Computed values

Cd$_{4}$ZnSeTe$_{4}$ [I$\bar{4}$m2, no. 119] was studied in PBEsol+U, where its theoretical E$_{g}$ equals 0.5 eV.
Within MS-PBEl, a neutral Zr-on-Ca antisite in CaY2ZrP4 [P2/m] (32-atom cell) is found to have a density of states within about 0.4 eV of the Fermi energy of 0.171 states/eV per atom.
Within BEEF-vdW, the (001) face of Cu$_{2}$ZrTe$_{3}$ [C2/m, no. 12] (14.3 Å slab) is found to have a density of states within about 0.2 eV of the Fermi energy of 0.092 states/eV per atom.
Within GGA-PBEsol, a neutral H vacancy defect in KSrRhH$_{6}$ [F$\bar{4}$3m, no. 216] (supercell size: 36 atoms) is found to have a total spin magnetic moment of the cell of 1 μ_B and a largest local spin magnetic moment μ$_{spin}$ of 0.176 μ_B.
Within HSE, ordered Mg$_{0.5}$Cd$_{1.5}$Ge [Pn$\bar{3}$m, no. 224] (remark: doubtful: it includes the strain energy of another functional's geometry) is found to have a formation energy from the elements of 0.0 eV per atom.
Within optB88-vdW, a neutral S vacancy defect in Pb$_{6}$S$_{2}$Se$_{3}$Te [P$\bar{3}$m1, no. 164] (supercell size: 36 atoms, reference: pure elements) is found to have an E$_{f}$ of 2.4 eV.
A sheet of TaW2S3Se3 [Cm] (3 layers) was studied in HSEsol, where its theoretical E$_{g}$ equals 0.0 eV.
P replacing Si (site 4 of 5) in Si$_{5}$C$_{7}$ [Pmm2, no. 25] (sublattice concentration 1/20) was studied in PET-OMAD-S (machine-learned potential), where its energy of substitution equals 1.2 eV.
The (100) face of Pd$_{2}$Cu$_{2}$InSn [I4mm, no. 107] (5.6 Å slab) was studied in SevenNet-0 (machine-learned potential), where its surface energy equals 1.0 J/m2.
YbRu$_{2}$P$_{2}$ [I4/mmm, no. 139] was studied in GGA-PBEsol (remark: doubtful: the average over energy may be far from the value at the Fermi level itself, and can even change the other way), where its density of states within about 0.4 eV of the Fermi energy equals 1.969 states/eV per atom.
Within r²SCAN, Ta4GaC3 [P63/mmc] is found to have a formation energy from the elements of -0.7 eV per atom.
Within HSE, the (110) face of Zr$_{2}$PdGa [P4/mmm, no. 123] (4.3 Å slab) (remark: doubtful: it includes the strain energy of another functional's geometry) is found to have a surface energy of 1.6 J/m2.